Simulation summary

Q: What does DFT-PBEsol give for the (10-10) face of AsRhTi [P-62m, hexagonal] (thickness t = 22.3 Å)?
A: The density of electronic states g(E) within roughly 0.2 eV on either side of the Fermi level is 0.765 states/eV per atom.

Task: estimate the DFT-r2SCAN result for the (100) face of CuMg2Y2 [Ibam, orthorhombic] (thickness t = 12.7 Å).
Answer: density of electronic states g(E) within roughly 0.2 eV on either side of the Fermi level 0.878 states/eV per atom